DFT results

Task: estimate the transition-state theory on ωB97M-V//r2SCAN+rVV10 result for (ethylcyclopentadienyl)(pyrrolyl)ruthenium adsorbed on a full inhibitor layer of acetic acid (bound by AcOH + OH* → C2H3O2* + H2O; 3.4 per nm²) on amorphous SiO₂ film surface with an areal OH density of 4.1/nm² (10 Pa gas pressure, 1.45 nm² cell) (remark: not checked against measurements; one patch of a glass that a learned potential made; the slab has a lower form; with estimated vibrations).
Answer: log10 of the equilibrium fractional coverage by the intact molecule at 250 °C, ignoring reactions -6.6

Task: estimate the r2SCAN+rVV10 result for the reaction O-[C3H9Si]* + Hf(NMe2)4 → O-Hf(NMe2)3* + [C3H9Si]NMe2 (Hf(NMe2)4 = tetrakis(dimethylamido)hafnium) at a full inhibitor layer of methoxytrimethylsilane (bound by SiMe3(OMe) + H* → SiC3H9* + CH4O; 2.5 per nm²) on amorphous HfO₂ film surface with an areal OH density of 6.7/nm² (1.19 nm² surface unit cell) (remark: not checked against measurements; an unconfirmed saddle; one patch of a glass that a learned potential made; other bonds change too).
Answer: ETS relative to the separated reactants 0.83 eV and surface reaction barrier starting from the adsorbed state 1.72 eV

Task: estimate the rev-vdW-DF2 result for the dissociation of adsorbed NH₂N into adsorbed NHN and H on Ni(111) (remark: not checked against measurements).
Answer: ΔEr (each adsorbed species calculated separately) 0.18 eV

Task: estimate the PBEsol on r2SCAN+rVV10 geometries result for a short-circuited SrIrO₃/PbZr₀.₅Ti₀.₅O₃/SrIrO₃ (001) capacitor with a tetragonal P4mm film and SrO-terminated electrodes (17 cation planes thick, ending in (Zr,Ti)O2, ordered alloy, cubic perovskite SrIrO3 strained to fit the film, abrupt single-domain model) (remark: the same calculation in r2SCAN+rVV10 missed its lab check; sensitive to spin; a band edge is near the Fermi level in r2SCAN+rVV10, so carriers may spill into the film; includes any change in the interface's bonding).
Answer: ferroelectric modulation of the electron barrier height (polarisation away from minus towards the electrode) 1.92 eV

Q: What does DFT (r2SCAN) give for H_i defect in amorphous Ga-Zn oxide, cation ratio Ga:Zn = 1:2 (site average) (remark: a learned potential made the glass; not checked against measurements; the RPA puts such levels lower in energy)?
A: The depth of the (+1/-1) level below the conduction band edge with only the hydride included in charge state -1 is -0.65 eV.

Q: What does hybrid DFT (HSE06) give for an interstitial nitrogen atom in cubic diindium trioxide (net charge +1, spin quantum number 1, approx. C1 local symmetry) (remark: such values missed their lab check; not corrected for spin contamination)?
A: The spin-spin dipolar zero-field splitting parameter D is 33944 MHz and the spin-spin ZFS parameter abs(ESS) is 329 MHz.

Q: What does B3LYP-D4/C-PCM give for the second transition state in the aqueous cleavage of the Si-H bond of Si(OSiH3)3-H (a cluster model of silicon's native oxide) by water (helped by NH3) (3 further explicit waters, etchant at 1 mol/L, associative path; at this point: Si-H breaks and H transfer)?
A: The Si–H_LG distance (LG: leaving group) is 1.936 Å and the magnitude of the unstable-mode frequency is 967 cm⁻¹.

Q: What does r2SCAN+rVV10 give for the reaction BH3(g) → BH2* + H* (dissociative adsorption) at the two atoms of the upper terrace's last dimer (bare Si and bare Si) on clean stepped Si(001)-2×1 with rebonded SB steps (surface cell area 4.73 nm²) (remark: this method missed its lab check on barriers; the steps were kept buckled, though a level form with spins is lower in some methods)?
A: The barrier height referenced to the adsorbed state is 0.10 eV, the ETS relative to separated reactants is -2.03 eV and the reverse barrier is 0.02 eV.

Task: estimate the DFT-LDA result for BaSnO₃ with the perovskite structure ((110) film at +2% biaxial strain, space group Ibam) (remark: not checked against measurements).
Answer: energy of the strained cell relative to the stress-free cell 50.9 meV per formula unit and mean of the two in-plane principal stresses (tension taken as positive) 5.8 GPa

Task: estimate the r2SCAN+rVV10 result for the polar Pca2₁ phase of HfO₂ with 6.25 cat.% Sc and compensating vacancies on 1.56% of O sites (zero external stress, single Hf₃₀Sc₂O₆₃ SQS cell, lowest-lying free (unconstrained) switching path found, 32-f.u. cell) (remark: not checked against measurements).
Answer: ΔEsw (switching barrier) 53.4 meV per formula unit

Q: What does LAK on r2SCAN geometries give for a Ga atom (bonded to 4 O at 1.81 to 1.92 Å) in amorphous Ga-Zn-O with Ga:Zn = 2:1 (undefected host, quenched structure no. 2) (remark: such values missed their lab check; a learned potential made the glass)?
A: The ⁷¹Ga QCC (C_Q) is 11.5 MHz.

Q: What does ωB97M-V//ωB97X-D3(BJ) give for the gas-phase dissociation Ge2 → Ge + Ge (parent molecule: digermanium) (remark: not checked against measurements; an atom's spin-orbit lowering may be too small)?
A: The 0 K bond dissociation energy is 2.59 eV.